Computed values

Task: estimate the PET-OMat-S (machine-learned potential) result for Ta2NbC3 (C2/m) (uniaxial strain ∥ [001]: +0.8%).
Answer: total energy per atom referenced to zero strain 0.907 meV atom⁻¹ and uniaxial stress (tension positive) 3.181 GPa

Task: estimate the MACE-MPA-0 (machine-learned potential) result for CoNiGeSi (P21) (+3% (010) biaxial strain, out-of-plane dimension fixed).
Answer: total energy per atom referenced to zero strain 21.90 meV atom⁻¹ and mean in-plane stress σ_∥ (positive = tensile) 8.755 GPa

Q: What does PBEsol give for Ta3VO10 (Amm2) (+1.6% biaxial strain in the (001) plane)?
A: The total energy per atom referenced to zero strain is 4.413 meV atom⁻¹ and the mean in-plane stress σ_∥ (positive = tensile) is 2.686 GPa.

Q: What does MACE-MPA-0 (machine-learned potential) give for Co2Ni2Cu4Al7 (P3m1) ((0001) biaxial strain, ε = -3.6%)?
A: The total energy per atom referenced to zero strain is 31.13 meV atom⁻¹ and the mean in-plane stress σ_∥ (positive = tensile) is -10.22 GPa.

Task: estimate the WC result for ordered In0.5Sc0.25Al0.25N (Cm) (uniaxial strain ∥ [100]: +2%).
Answer: total energy per atom referenced to zero strain 2.734 meV atom⁻¹ and uniaxial stress (tension positive) 3.129 GPa

Task: estimate the PET-OMat-S (machine-learned potential) result for ordered Fe2Sb0.5As0.5 (P4mm) ((110) biaxial strain, ε = -3.6%).
Answer: total energy per atom referenced to zero strain 22.80 meV atom⁻¹ and mean in-plane stress σ_∥ (positive = tensile) -6.762 GPa

Q: What does PET-MAD-S 1.6 (machine-learned potential) give for CuO (P42/mmc) (uniaxial strain ∥ [110]: -1%)?
A: The total energy per atom referenced to zero strain is -0.006 meV atom⁻¹ and the uniaxial stress (tension positive) is -0.020 GPa.

Task: estimate the PET-OMAD-S (machine-learned potential) result for Mn6IrPd (P-6m2) (+1.6% uniaxial deformation along [0001], cell otherwise fixed).
Answer: total energy per atom referenced to zero strain 4.480 meV atom⁻¹ and uniaxial stress (tension positive) 7.816 GPa

Task: estimate the PBEsol result for TaV2MoCN3 (P3m1) ((0001) biaxial strain, ε = +1.2%) (remark: doubtful: it includes the strain energy of another functional's geometry).
Answer: total energy per atom referenced to zero strain 13.81 meV atom⁻¹

Q: What does MACE-MPA-0+D3(BJ) (machine-learned potential) give for ZrPtS4 (P2/m) (uniaxial strain ∥ [001]: +2%)?
A: The total energy per atom referenced to zero strain is 1.810 meV atom⁻¹ and the uniaxial stress (tension positive) is 1.383 GPa.

Task: estimate the PET-OMat-S+D3(BJ) (machine-learned potential) result for K2TeO3 (P-3) (-4.5% biaxial strain in the (0001) plane).
Answer: total energy per atom referenced to zero strain 19.79 meV atom⁻¹ and mean in-plane stress σ_∥ (positive = tensile) -3.638 GPa

Task: estimate the PBE result for Zn2HfSnO6 (R3) ((0001) biaxial strain, ε = +1%).
Answer: total energy per atom referenced to zero strain 2.392 meV atom⁻¹ and mean in-plane stress σ_∥ (positive = tensile) 3.180 GPa

Task: estimate the r²SCAN result for Ba3TaTi2O9 (P4/mmm) (sheared by +3.38% between the [100] and [001] axes).
Answer: total energy per atom referenced to zero strain 5.273 meV atom⁻¹ and shear component of the stress tensor 3.807 GPa

Q: What does PBE give for Pd4Au3Ag (C2/m) (+3% (100) biaxial strain, out-of-plane dimension fixed) (remark: doubtful)?
A: The total energy per atom referenced to zero strain is 26.89 meV atom⁻¹.

Task: estimate the CHGNet 0.3.0 (machine-learned potential) result for Hf2N (P42/mnm) (uniaxial strain ∥ [001]: +1%).
Answer: total energy per atom referenced to zero strain 0.666 meV atom⁻¹ and uniaxial stress (tension positive) 1.310 GPa

Task: estimate the PET-OMAD-S (machine-learned potential) result for Pt2Hg2O7 (Fd-3m) (+2% uniaxial deformation along [001], cell otherwise fixed).
Answer: total energy per atom referenced to zero strain 3.970 meV atom⁻¹ and uniaxial stress (tension positive) 5.227 GPa